Computed values

According to DFT (PBEsol), Co8FeAg in P2/c (superlattice with 2/2 periodicity) has a computed band gap of 0.00 eV.
According to evGW0@PBEsol, a freestanding sheet of Ca2In2S5 has a computed band gap of 2.66 eV.
At the DFT (PBEsol) level, MoPdNi2Ge2 in P4mm shows a computed band gap of 0.00 eV.
As measured, SnTe (Fm-3m) has a band gap of 0.3 eV (0 K). At the TASK level, SnTe (stannous telluride) in P6_3/mmc shows a computed band gap of 0.00 eV.
According to HISS, Ba2SnPbO6 in P4/mmm (superlattice with 2/2 periodicity) (remark: doubtful) has a computed band gap of 1.06 eV.
At the HSE06 hybrid DFT level, HfTiSe3 in P2_1/m shows a computed band gap of 0.00 eV.
At the r2SCAN meta-GGA level, Y2Fe2In in Cmmm shows a computed band gap of 0.00 eV.
According to HSE06 hybrid DFT, U2SOTe2 in P-4m2 (superlattice with 1/1 periodicity) has a computed band gap of 0.00 eV.
According to GAM, CrWNi6 in P4/mmm (1 + 1 superlattice) has a computed band gap of 0.00 eV.
At the HSE06 hybrid DFT level, Na2SrCaSb2 in P-4m2 (2 + 2 superlattice) shows a computed band gap of 2.19 eV.
According to rev-vdW-DF2, a freestanding sheet of Ni2SnTe2 (bilayer, one layer rotated by 180°, Te directly above Te) has a computed band gap of 0.00 eV.
At the HSE06 hybrid DFT level, CsGdS2 in R-3m shows a computed band gap of 2.75 eV.